First-principles data

Ca4AgAu5 in P4/mmm; r²SCAN; real part ε1 of the complex permittivity for 633 nm light: -8.5; ε″(633 nm): 10